We ran ωB97M-V/C-PCM//B3LYP-D4 on the aqueous cleavage of the Zr-O bond of Zr(OH)3-OSi(OH)3 (a cluster model of a silicate of Zr) by H2O2 (keeping its O-O bond) (3 further explicit waters, etchant at 1 mol/L, a path on which the metal first binds the new group) (remark: this method missed its lab check; the metal has fewer neighbors than in many solids, so may react far more easily than its film; the metal may hold too few waters; ωB97M-V's barriers on metals are below measured ones; forms with a further bridge, which can be much lower, were left out) and found that its Gibbs energy barrier at 25 °C (largest rise from the reactants or any minimum reached first) is 65.4 kJ/mol and its log10 of the Eyring rate per bond in s⁻¹ (25 °C, 1 mol/L of etchant) is 1.3.
We ran LC-ωPBE-D3(BJ)/SMD//B3LYP-D4 on the aqueous cleavage of the Si-N bond of Si(NH2)2(OH)-NHSiH3 (a cluster model of silicon nitride) by HF with acetic acid (3 further explicit waters, etchant at 1 mol/L, its parts already together, an alternative to the lowest path found, associative path) (remark: this method missed its lab check; ωB97M-V's Si-N barriers are far below those from measured etch rates) and found that its Gibbs energy barrier at 25 °C (largest rise from the reactants or any minimum reached first) is 57.1 kJ/mol.
When the aqueous cleavage of the Ge-Si bond of GeH3-SiH3 (a cluster model of SiGe) by HF with H3O⁺ (3 further explicit waters, etchant at 1 mol/L, its parts already together, an alternative to the lowest path found, dissociative path) is calculated with r2SCAN-D4/SMD//B3LYP-D4 (remark: this method missed its lab check; rough, as a constrained structure stands in for a saddle; ωB97M-V's barriers for Ge and SiGe are far above those from measured etch rates), the Gibbs energy barrier at 25 °C (largest rise from the reactants or any minimum reached first) is 184.1 kJ/mol.
When the aqueous cleavage of the Si-O bond of Si(OSiH3)2(OH)-OH (a cluster model of SiO2) by H2PO4⁻ (3 further explicit waters, etchant at 1 mol/L, associative path) is calculated with ωB97M-V/SMD//B3LYP-D4 (remark: this method missed its lab check), the Gibbs energy barrier at 25 °C (largest rise from the reactants or any minimum reached first) is 47.0 kJ/mol, the log10 of the Eyring rate per bond in s⁻¹ (25 °C, 1 mol/L of etchant) is 4.6 and the log10 of the second-order Eyring rate constant per bond in L mol⁻¹ s⁻¹ (25 °C, dilute limit) is 4.6.
We ran ωB97M-V/C-PCM//B3LYP-D4 on the aqueous cleavage of the Sc-O bond of Sc(OH)2(H2O)-OSi(OH)3 (a cluster model of a silicate of Sc) by H2O2 (keeping its O-O bond) (3 further explicit waters, etchant at 1 mol/L, a path on which the metal first binds the new group) (remark: this method missed its lab check; the metal has fewer neighbors than in many solids, so may react far more easily than its film; the metal may hold too few waters; ωB97M-V's barriers on metals are below measured ones; forms with a further bridge, which can be much lower, were left out) and found that its Gibbs energy barrier at 25 °C (largest rise from the reactants or any minimum reached first, even off the path) is 43.4 kJ/mol and its log10 of the Eyring rate per bond in s⁻¹ (25 °C, 1 mol/L of etchant) is 5.2.
We ran ωB97M-V/C-PCM//B3LYP-D4 on the aqueous cleavage of the Si-O bond of Si(OSiH3)3-OH (a cluster model of SiO2) by water (helped by F⁻) (3 further explicit waters, etchant at 1 mol/L, an alternative to the lowest path found, associative path) (remark: this method missed its lab check) and found that its Gibbs energy barrier at 25 °C (largest rise from the reactants or any minimum reached first) is 74.6 kJ/mol.
We ran LC-ωPBE-D3(BJ)/SMD//B3LYP-D4 on the cleavage of the Si–Ge bond by aqueous NH2O⁻ in the SiH3-GeH3 cluster model of SiGe (3 added explicit waters, c(etchant) = 1 mol/L, along the associative path) (remark: this method missed its lab check; ωB97M-V's barriers for Ge and SiGe are far above those from measured etch rates) and found that its Gibbs energy barrier at 25 °C (largest rise from the reactants or any minimum reached first) is 57.8 kJ/mol and its log10 of the Eyring rate per bond in s⁻¹ (25 °C, 1 mol/L of etchant) is 2.7.
We ran ωB97M-V/C-PCM//B3LYP-D4 on F⁻-assisted hydrolysis of the Si–N bond in the silicon nitride cluster model SiF3-N(SiH3)2 in aqueous solution (3 additional explicit waters, etchant concentration 1 mol/L, associative mechanism, alternative to the lowest-energy path located) (remark: this method missed its lab check; ωB97M-V's Si-N barriers are far below those from measured etch rates) and found that its Gibbs energy barrier at 25 °C (largest rise from the reactants or any minimum reached first) is 40.4 kJ/mol.
We ran ωB97M-V/SMD//B3LYP-D4 on Si–O bond cleavage in the silicon oxynitride cluster model Si(OH)3-OSi(NH2)3 by F⁻ in aqueous solution (3 added explicit waters, c(etchant) = 1 mol/L, along the associative path) (remark: this method missed its lab check) and found that its Gibbs energy barrier at 25 °C (largest rise from the reactants or any minimum reached first) is 59.2 kJ/mol, its log10 of the Eyring rate per bond in s⁻¹ (25 °C, 1 mol/L of etchant) is 2.4 and its log10 of the second-order Eyring rate constant per bond in L mol⁻¹ s⁻¹ (25 °C, dilute limit) is 2.4.
We ran PBE0-D3(BJ)/SMD//B3LYP-D4 on the aqueous cleavage of the Si-O bond of Si(OSiH3)2(OCH3)-OSiH3 (a cluster model of SiO2) by H3PO4 (3 further explicit waters, etchant at 1 mol/L, an alternative to the lowest path found, associative path) (remark: this method missed its lab check) and found that its Gibbs energy barrier at 25 °C (largest rise from the reactants or any minimum reached first) is 75.5 kJ/mol.
When HF attack in aqueous solution that breaks the Si–Si bond of the silicon model compound Si(OH)3-Si(OH)3 (3 added explicit waters, c(etchant) = 1 mol/L, along the associative path) is calculated with LC-ωPBE-D3(BJ)/SMD//B3LYP-D4 (remark: this method missed its lab check), the Gibbs energy barrier at 25 °C (largest rise from the reactants or any minimum reached first) is 101.2 kJ/mol and the log10 of the Eyring rate per bond in s⁻¹ (25 °C, 1 mol/L of etchant) is -4.9.
We ran PBE0-D3(BJ)/SMD//B3LYP-D4 on the aqueous cleavage of the Si-O bond of Si(OH)2F-OH by F⁻ with NH4⁺ (extra explicit H2O: 3, etchant: 1 mol/L, preassociated, mechanism: associative, path: alternative to lowest found) (remark: this method missed its lab check) and found that its Gibbs energy barrier at 25 °C (largest rise from the reactants or any minimum reached first) is 56.3 kJ/mol.